Simulation summary

monoclinic NaLi2NbSi4O12 [P2_1] was studied in r2SCAN meta-GGA, where its density equals 3.19 g/cm³, its energy above competing phases equals 14 meV/atom and its cohesive energy equals 6.03 eV/atom.
Within r2SCAN+rVV10, orthorhombic iron diselenide [Pbca] is found to have a density of 7.37 g/cm³, an energy above competing phases of 23 meV/atom and a cohesive energy of 3.76 eV/atom. Measurements on FeSe2 (Pnnm) find a density of 7.134 g/cm³ (300 K).
triclinic CoVO3 [P-1] was studied in r2SCAN+U, where its density equals 5.21 g/cm³ and its energy above competing phases equals 15 meV/atom.
orthorhombic Zr8C4N4H [Imm2] (non-spin-polarized) was studied in r2SCAN meta-GGA, where its density equals 6.81 g/cm³, its cohesive energy equals 7.07 eV/atom and its states at Fermi level equals 0.246 per eV per atom.
Within r2SCAN+rVV10, tetragonal La11Se [P4/nmm] is found to have a density of 5.90 g/cm³, a cohesive energy of 4.44 eV/atom and a states at Fermi level of 0.856 per eV per atom.
cubic MgPdIn [F-43m] was studied in r2SCAN meta-GGA, where its density equals 6.45 g/cm³, its energy above competing phases equals 55 meV/atom, its cohesive energy equals 3.23 eV/atom and its states at Fermi level equals 0.44 per eV per atom.
BaSnAs2 [I4/mcm] was studied in r2SCAN+rVV10, where its density equals 6.00 g/cm³, its energy above competing phases equals 1 meV/atom and its cohesive energy equals 3.75 eV/atom.
orthorhombic BaLaSiO3N [Pnma] was studied in r2SCAN meta-GGA, where its density equals 5.88 g/cm³, its energy above competing phases equals 32 meV/atom and its cohesive energy equals 6.30 eV/atom.
Within r2SCAN+rVV10, tetragonal Mg5Bi2Te2 [P4_2/nmc] is found to have a density of 4.59 g/cm³, an energy above competing phases of 13 meV/atom and a cohesive energy of 2.75 eV/atom.
triclinic GdGe39SbTe8Se31 [P1] was studied in r2SCAN meta-GGA, where its density equals 5.30 g/cm³, its energy above competing phases equals 89 meV/atom and its cohesive energy equals 3.35 eV/atom.
Within r2SCAN meta-GGA, rhombohedral Ti9O2N8 [R-3m] is found to have a density of 5.07 g/cm³, an energy above competing phases of 33 meV/atom, a cohesive energy of 6.66 eV/atom and a states at Fermi level of 0.40 per eV per atom.
Within r2SCAN meta-GGA, cubic Ta3Re [Fm-3m] is found to have a density of 17.90 g/cm³, an energy above competing phases of 59 meV/atom, a cohesive energy of 8.10 eV/atom and a states at Fermi level of 0.74 per eV per atom.
orthorhombic TiFeGe [Pnma] was studied in r2SCAN meta-GGA, where its density equals 6.83 g/cm³, its energy above competing phases equals -46 meV/atom, its cohesive energy equals 4.92 eV/atom and its states at Fermi level equals 0.25 per eV per atom.
tetragonal SrZrN2 [P4/nmm] was studied in r2SCAN meta-GGA, where its density equals 5.05 g/cm³ and its cohesive energy equals 5.83 eV/atom.
Ca5V3O12(OH) [P63] (no spin) was studied in r2SCAN+U, where its density equals 3.22 g/cm³. As measured, Ca5V3O12(OH) (apatite, P63/m) has a density of 3.204 g/cm³ (X-ray density, from lattice parameters).
Within r2SCAN+rVV10, tetragonal BaLa2CdSe5 [I4/mcm] is found to have a density of 6.01 g/cm³, an energy above competing phases of 46 meV/atom and a cohesive energy of 4.80 eV/atom.